Calculated properties

Within r²SCAN+rVV10, P6/mmm SrAg5(10-10) on P-3m1 SrZn2P2(0001) (remark: this method failed a lab check: work of separation) is found to have a work of separation of 1.10 J/m².

Within r²SCAN+rVV10, CuAu-I-type MnPt(001) deposited on tetragonal Pb2ZrTiO6(110) [perovskite (100)] (remark: this method failed a lab check: work of separation) is found to have a work of separation of 1.95 J/m².

Within r²SCAN+rVV10, cubic Ba3SnO(111) deposited on InSe(0001) [P63/mmc] (remark: this method failed a lab check: work of separation) is found to have a work of separation of 1.06 J/m².

Within r²SCAN+rVV10, L12 ScRh3(111) deposited on monoclinic ZnSiO3(100) (remark: this method failed a lab check: work of separation) is found to have a work of separation of 2.51 J/m².

Within r²SCAN+rVV10, cubic YPd3(100) deposited on hexagonal PrBr3(10-11) (remark: this method failed a lab check: work of separation) is found to have a work of separation of 0.80 J/m².

Cmcm ScSi(001) on Imm2 Cu2GeTe3(010) was studied in r²SCAN+rVV10, where its work of separation equals 1.32 J/m², its shortest distance across equals 2.23 Å and its contact potential equals -1.04 eV.

trigonal IrGe4(0001) deposited on tetragonal AgAlSe2(103) was studied in r²SCAN+rVV10 (remark: this method failed a lab check: work of separation), where its work of separation equals 1.15 J/m².

orthorhombic V6Si5(011) deposited on body-centered cubic Na(110) was studied in r²SCAN+rVV10, where its work of separation equals 1.23 J/m², its shortest distance across equals 2.83 Å and its contact potential equals 1.50 eV.